DFT results

compound  space group  case  theory  work function [eV]
tetragonal BaInMg2Sn (100) surface  P4/nmm  BaInMg2Sn termination above BaInMg2Sn  r2SCAN  3.50
tetragonal pentamolybdenum trisilicide (110) surface  -  half a layer of Si termination above 2 Mo  r2SCAN  4.78
tetragonal Ag3O4Sb (100) surface  P4122  Ag termination above 2 O  r2SCAN  5.53
La2MnAgAs2O2  P-4m2  (001) surface, ending in La over 2 O  r2SCAN  3.04